First-principles data

A defect pair of the hydrogen interstitial and a silicon-on-carbon antisite in 4H-SiC (hexagonal C site, spin moment 1 μB in charge state 0 and 0 μB in charge state -1, metastable in charge state -1) was studied in HSE (remark: one charge is never the lowest (negative U); such values missed their lab check), where its E(q = 0, Req of q = -1) − E(q = 0, Req of q = 0) equals 0.81 eV, its Huang–Rhys factor in charge state 0, starting from the geometry of charge state -1 equals 9.8, its effective mode energy in charge state 0, one-dimensional 0/-1 configuration coordinate equals 80 meV, its E(q = -1, Req of q = 0) − E(q = -1, Req of q = -1) equals 0.79 eV, its Huang–Rhys factor in charge state -1, starting from the geometry of charge state 0 equals 9.8 and its effective mode energy in charge state -1, one-dimensional 0/-1 configuration coordinate equals 77 meV.

Within r²SCAN, a defect pair of a tantalum substitutional on hafnium and a nitrogen substitutional on oxygen in monoclinic HfO2 (4-fold Hf-coordinated O site, mean distance 2.20 Å, total magnetic moment 0 μB for q = 0 and 1 μB for q = -1) (remark: from an extrapolated curve; such values missed their lab check) is found to have an E(q = -1, Req of q = 0) − E(q = -1, Req of q = -1) of 0.65 eV and a Huang–Rhys factor in charge state -1, starting from the geometry of charge state 0 of 13.

A zinc substitutional on hafnium in HfZrO4 in No. 7 (net magnetization 1 μB (q = -1), 0 μB (q = -2)) was studied in HSE (remark: one charge is never the lowest (negative U); such values missed their lab check), where its E(q = -1, Req of q = -2) − E(q = -1, Req of q = -1) equals 1.03 eV, its Huang–Rhys factor in charge state -1, starting from the geometry of charge state -2 equals 29, its effective mode energy in charge state -1, one-dimensional -1/-2 configuration coordinate equals 29 meV, its E(q = -2, Req of q = -1) − E(q = -2, Req of q = -2) equals 1.39 eV, its Huang–Rhys factor in charge state -2, starting from the geometry of charge state -1 equals 36 and its effective mode energy in charge state -2, one-dimensional -1/-2 configuration coordinate equals 34 meV.

Te on O's site in bixbyite In2O3 in Ia-3 (net spin 0 μB at charge +6 and 1 μB at charge +5, in a metastable form at charge +6) was studied in HISS (remark: it has rearranged away from the named sites; a lower state was found; one charge is never the lowest (negative U); an unsure charge correction; from an extrapolated curve; such values missed their lab check), where its E(q = +5, Req of q = +6) − E(q = +5, Req of q = +5) equals 2.33 eV.

Within DD-r²SCAN, a rhodium substitutional on gallium in zinc-blende GaAs (net magnetization 0 μB (q = +2), 1 μB (q = +1)) (remark: such values missed their lab check) is found to have an E(q = +2, Req of q = +1) − E(q = +2, Req of q = +2) of 0.13 eV, a Huang–Rhys factor in charge state +2, starting from the geometry of charge state +1 of 9.6, an effective mode energy in charge state +2, one-dimensional +2/+1 configuration coordinate of 13 meV, an E(q = +1, Req of q = +2) − E(q = +1, Req of q = +1) of 0.15 eV, a Huang–Rhys factor in charge state +1, starting from the geometry of charge state +2 of 10 and an effective mode energy in charge state +1, one-dimensional +2/+1 configuration coordinate of 14 meV.

F on O's site next to Sn on Si's site in alpha-quartz SiO2 in P3221 (net spin 1 μB at charge 0 and 0 μB at charge -1, in a metastable form at charge -1) was studied in DD-r²SCAN (remark: it has rearranged away from the named sites; such values missed their lab check), where its E(q = 0, Req of q = -1) − E(q = 0, Req of q = 0) equals 1.34 eV, its Huang–Rhys factor in charge state 0, starting from the geometry of charge state -1 equals 58, its effective mode energy in charge state 0, one-dimensional 0/-1 configuration coordinate equals 18 meV, its E(q = -1, Req of q = 0) − E(q = -1, Req of q = -1) equals 1.46 eV, its Huang–Rhys factor in charge state -1, starting from the geometry of charge state 0 equals 55 and its effective mode energy in charge state -1, one-dimensional 0/-1 configuration coordinate equals 22 meV.

Within HISS, Tc on Zr's site in monoclinic ZrO2 in P21/c (net spin 1 μB at charge +2 and 2 μB at charge +1) (remark: such values missed their lab check) is found to have an E(q = +2, Req of q = +1) − E(q = +2, Req of q = +2) of 1.05 eV, a Huang–Rhys factor in charge state +2, starting from the geometry of charge state +1 of 23, an effective mode energy in charge state +2, one-dimensional +2/+1 configuration coordinate of 39 meV, an E(q = +1, Req of q = +2) − E(q = +1, Req of q = +1) of 1.14 eV, a Huang–Rhys factor in charge state +1, starting from the geometry of charge state +2 of 26 and an effective mode energy in charge state +1, one-dimensional +2/+1 configuration coordinate of 38 meV.